According to DFT-r2SCAN, SrAg2 (Imma) has a D_calc of 6.58 g/cm^3, a cohesive energy of 2.80 eV per atom and a total DOS at the Fermi energy of 0.345 per eV per atom. According to r2SCAN+rVV10, ZrMo3 (Pm-3n) has a V/N of 17.2 Å³/atom. At the DFT-r2SCAN level, Ca2PdTiO6 (C2/m) shows a total magnetic moment per atom of 0.00 Bohr magnetons per atom. At the DFT-PBEsol level, Hf3Tc3BeGe2 (P-62m) shows a calculated band gap of 0.00 eV. According to r2SCAN+rVV10, B2As4O9 (P63) has a calculated band gap of 3.82 eV. According to r2SCAN+rVV10, YBi2O4I (P4/mmm) has a low-frequency dielectric constant of 23.2. At the DFT-r2SCAN level, Li3Pb4 (P4/mmm) shows a total magnetic moment per atom of 0.00 Bohr magnetons per atom. At the DD-r2SCANH with spin-orbit coupling level, tetragonal spinel zinc orthotitanate shows a DD-r²SCANH direct–fundamental gap difference Eg,dir − Eg of 0.00 eV. At the r2SCAN+rVV10 level, AgNbBr6 (R-3) shows a V/N of 28.0 Å³/atom. At the r2SCAN+rVV10 level, Ac2NiPo6 (Amm2) shows a V/N of 33.5 Å³/atom. According to DFT-HSE06, Cd6Nb6O19Se2 (I-42d) has a calculated band gap of 3.78 eV. According to DFT-r2SCAN, KYOsH6 (F-43m) has a total magnetic moment per atom of 0.00 Bohr magnetons per atom.